r²SCAN+rVV10 predicts that an iron-for-tungsten substitution (Fe_W) in WP2 [Cmc2_1] (1 in every 12 substituted) has a density of states N(E) averaged over approximately EF ± 0.4 eV of 0.187 states/eV per atom, a degree of spin polarisation around EF of 13.84 %, a net μ_spin per cell of 1.795 μB and a maximum local spin moment of 2.049 μB.

r²SCAN gives a sulfur-for-antimony substitution (S_Sb) in BaZn2Sb2 [I4/mmm] (1 in every 10 substituted) a substitutional energy of -0.8 eV.

SCAN+rVV10 predicts that an isolated sheet of Mg2SeI2 [P-3m1] (2L) has a conduction band minimum below the vacuum level of 3.3 eV.

GGA-PBEsol gives Ni3Cu (11-20) [R-3m] (7.4 Å thick layer) a density of states N(E) averaged over approximately EF ± 0.2 eV of 1.451 states/eV per atom, a degree of spin polarisation around EF of -77.97 % and a maximum local spin moment of 0.780 μB.

GGA-PBEsol predicts that Mo substituting for W in TaWV2C4 [P2/m] (1 in 4) has a substitutional energy of -0.1 eV.

BLYP predicts that the neutral iron self-interstitial (Fe_i) in CaRuFeP2 [I-4m2] (supercell of 25 atoms) has a density of states N(E) averaged over approximately EF ± 0.4 eV of 0.460 states/eV per atom, a degree of spin polarisation around EF of -9.08 %, a net μ_spin per cell of 1.195 μB and a maximum local spin moment of 0.891 μB.

GGA-PBEsol gives a neutral bismuth-on-arsenic antisite (Bi_As) in HgBiAs [P3m1] (supercell of 27 atoms) a density of states N(E) averaged over approximately EF ± 0.4 eV of 0.348 states/eV per atom.

GGA-PBEsol gives a gallium-for-aluminum substitution (Ga_Al) in Ag2Zn3Al2 [C2/m] (1 in every 8 substituted) a density of states N(E) averaged over approximately EF ± 0.4 eV of 0.303 states/eV per atom.

r²SCAN gives a magnesium-for-tin substitution (Mg_Sn) in BaNi2SnSb [P4/nmm] (10% Mg-doped) a density of states N(E) averaged over approximately EF ± 0.4 eV of 0.706 states/eV per atom.

HSE06 predicts that Ta5Ru (110) [P4/mmm] (6.8 Å thick layer) has a workfunction of 4.8 eV.

HSE06 gives a neutral vacant tin site (Va_Sn) (site 1 of 3) in Sn3Ge4C [P3m1] (supercell of 32 atoms) a density of states N(E) averaged over approximately EF ± 0.4 eV of 0.159 states/eV per atom.

HSE03 predicts that a neutral vacant sulfur site (Va_S) (5-fold site) in Ge6S3SeTe2 [P1] (supercell of 24 atoms) has a calculated widest DOS gap near the Fermi level EF of 0.347 eV and a calculated highest occupied to lowest unoccupied eigenvalue gap of 0.347 eV.

GGA-PBEsol predicts that Pd substituting for Mg in Mg2C [Fm-3m] (2.5% Pd) (remark: doubtful: the moment doesn't fit the electron count, so bands are partly filled on this k-mesh) has a net μ_spin per cell of 1.283 μB and a maximum local spin moment of 0.231 μB.

HSE06 gives a rhodium-for-strontium substitution (Rh_Sr) in cubic perovskite SrTiO3 (1 in every 8 substituted) (remark: doubtful: the cell's symmetry or starting geometry may have kept it from a lower structure) a calculated widest DOS gap near the Fermi level EF of 2.189 eV, a calculated highest occupied to lowest unoccupied eigenvalue gap of 2.189 eV, a net μ_spin per cell of 3 μB and a maximum local spin moment of 2.559 μB. When undoped SrTiO3 (Pm-3m) is measured, the band gap is 3.2 eV (298 K).

LDA gives a rhenium-for-gallium substitution (Re_Ga) in hexagonal InGaO3 [P6_3/mmc] (1 in every 6 substituted) (remark: doubtful: the moment doesn't fit the electron count, so bands are partly filled on this k-mesh) a net μ_spin per cell of 3.408 μB and a maximum local spin moment of 2.207 μB.

r²SCAN-L gives RuPd5GeSi2 [Amm2] a density of states N(E) averaged over approximately EF ± 0.2 eV of 0.459 states/eV per atom.

GGA-PBEsol gives Sc2HfGa (110) [P4/mmm] (4.5 Å thick layer) a workfunction of 3.7 eV.

HSE06 gives CaLa4Y (101) [P4/mmm] (10.7 Å thick layer) a density of states N(E) averaged over approximately EF ± 0.2 eV of 1.160 states/eV per atom.

GGA-PBEsol predicts that a niobium-for-platinum substitution (Nb_Pt) in L12 PtCu3 (1 in every 8 substituted) has a substitutional energy of 1.3 eV.

OFR2 gives SrLaAs2O8 [I-4] a density of states N(E) averaged over approximately EF ± 0.4 eV of 0.771 states/eV per atom.

HSE06 gives Mg substituting for Tl in TlGeI3 [Pnma] (1 in 8) a calculated widest DOS gap near the Fermi level EF of 2.556 eV and a calculated highest occupied to lowest unoccupied eigenvalue gap of 0.000 eV.

GGA-PBEsol gives S substituting for O in Ca6In2O [Fm-3m] (1 in 4) a substitutional energy of 2.6 eV.

GGA-PBEsol gives a zinc-for-niobium substitution (Zn_Nb) in monoclinic LaNbO4 (1 in every 4 substituted) a net μ_spin per cell of 3 μB and a maximum local spin moment of 0.620 μB.

GGA-PBEsol gives a neutral Al vacancy (next to 4 Al, 2 Mo, 6 Ni and 2 Ti) in TiMoNi2Al4 [Pmm2] (32-atom cell, from the pure elements) a formation enthalpy of 3.0 eV.